Computed values

r²SCAN predicts that Pt replacing Al in alpha-alumina (charge -3, Pt relaxed off the site) has an off-centre shift of platinum relative to the lattice site of 0.98 angstrom.